Crystal; Space group; Case; Theory; Density of electronic states g(E) within roughly 0.4 eV on either side of the Fermi level [states/eV per atom]
Ti4Hf4CN7; Amm2; at 5 GPa; DFT-PBE; 0.327
W2NbTiS4Se4; P-6m2, #187; -; r²SCAN+rVV10; 0.414